First-principles data

ωB97X-D3(BJ) gives the reactant complex of the gas-phase ligand exchange Cu(P(CH3)3)(acac) + Zn(C2H5)2 → Cu(P(CH3)3)(C2H5) + Zn(C2H5)(acac) (singlet; acac: acetylacetonate) a Cu-O distance (bond that the reaction breaks) of 1.99 Å, a Cu-O Mayer bond order (bond that the reaction breaks) of 0.76, a Zn-C distance (bond that the reaction breaks) of 1.98 Å, a Zn-C Mayer bond order (bond that the reaction breaks) of 0.96, a Cu-C distance (bond that the reaction forms) of 3.54 Å and a Cu-C Mayer bond order (bond that the reaction forms) of 0.00.
ωB97X-D3(BJ) gives the gas-phase ligand exchange Cu(dmap)2 + SiH2Cl2 → CuH(dmap) + SiHCl2OCH(CH2N(CH3)2)(CH3) (dmap: 1-dimethylamino-2-propoxide) a Cu-O distance (reacting bond in the first reactant) of 1.88 Å, a Cu-O Mayer bond order (reacting bond in the first reactant) of 1.17, a Hirshfeld charge on the Cu in the first reactant of 0.57 e, a Si-H distance (reacting bond in the second reactant) of 1.47 Å, a Si-H Mayer bond order (reacting bond in the second reactant) of 0.94 and a Hirshfeld charge on the Si in the second reactant of 0.35 e.
ωB97X-D3(BJ) predicts that gaseous Cu(thd)2 (name: bis(2,2,6,6-tetramethyl-3,5-heptanedionato)copper) has a Cu-O distance (center to ligand) of 1.916 Å, a smallest O-Cu-O angle of 88 degrees and a largest O-Cu-O angle of 180 degrees.